Computed values

r2SCAN meta-GGA predicts that near-interface H interstitial in the m-HfO$_2$(001)/a-SiO$_2$ stack (within amorphous SiO$_2$, 4.4 Å off interface 2, attached to 1 O in charge state q = +1, to 1 Si in charge state q = -1) (remark: one site in one model; shallow levels aren't counted; its depth differs with its charge) has a most stable charge state for E$_F$ at the valence band maximum of monoclinic HfO$_2$ of 1 e and a most stable charge state with the Fermi level at the conduction-band minimum of monoclinic HfO$_2$ of -1 e.